Computed values

| crystal | space group | case | functional | result |
|---|---|---|---|---|
| Hf<sub>4</sub>V<sub>3</sub>C<sub>3</sub>Cl<sub>7</sub>F | P3m1 | - | r2SCAN | solar-weighted absorptance of a planar surface 70 %; luminous transmittance in daylight (200 nm film) 4 %; localized surface plasmon resonance quality factor −ε<sub>1</sub>/ε<sub>2</sub> at 555 nm 0.00; reflectance at 555 nm 19 % |
| 1T-ZrTe2 | P-3m1 | wavelength: 705, thickness: 10 | r2SCAN+D4 | solar-weighted absorptance of a planar surface 58 %; luminous transmittance in daylight (10 nm film) 59 %; spectral width of the hyperbolic region 0.00 eV; polarization-dependent reflectance difference (705 nm) 36 points |
| TiSe<sub>5</sub> | Cmcm | - | r2SCAN+D4 | solar-weighted absorptance of a planar surface 55 %; localized surface plasmon resonance quality factor −ε<sub>1</sub>/ε<sub>2</sub> at 633 nm 0.14; reflectance at 633 nm 52 %; polarization-dependent reflectance difference (633 nm) 37 points |
| ZrTe<sub>2</sub>Se | P2<sub>1</sub>/m | - | r2SCAN+D4 | solar-weighted absorptance of a planar surface 58 %; localized surface plasmon resonance quality factor −ε<sub>1</sub>/ε<sub>2</sub> at 633 nm 0.00; reflectance at 633 nm 45 %; polarization-dependent reflectance difference (633 nm) 33 points |
| La<sub>2</sub>Ag<sub>2</sub>NiO<sub>4</sub> | P4/mmm | - | r2SCAN | solar-weighted absorptance of a planar surface 59 %; luminous transmittance in daylight (10 nm film) 66 %; localized surface plasmon resonance quality factor −ε<sub>1</sub>/ε<sub>2</sub> at 633 nm 0.00; reflectance at 633 nm 35 %; color coordinate difference a* − b* -6.0 |
| MnCo<sub>2</sub>Ga<sub>4</sub> | P4/mmm | - | r2SCAN | solar-weighted absorptance of a planar surface 45 %; luminous transmittance in daylight (10 nm film) 19 %; localized surface plasmon resonance quality factor −ε<sub>1</sub>/ε<sub>2</sub> at 300 nm 0.00; reflectance at 300 nm 41 % |
| SrMgCoH<sub>6</sub> | P4/nmm | - | r2SCAN | solar-weighted absorptance of a planar surface 70 %; luminous transmittance in daylight (200 nm film) 3 %; localized surface plasmon resonance quality factor −ε<sub>1</sub>/ε<sub>2</sub> at 555 nm 0.00; reflectance at 555 nm 13 % |